Computed values

When LiCuCl2 (R-3m) (at 3 GPa) is calculated with r2SCAN+D3(BJ), the hole effective mass (harmonic mean over directions) is 1.687 m_0.
When layered Li2MnO3 (+3% biaxial strain in the (001) plane) is calculated with mBJ (remark: doubtful), the hole effective mass (harmonic mean over directions) is 3.024 m_0.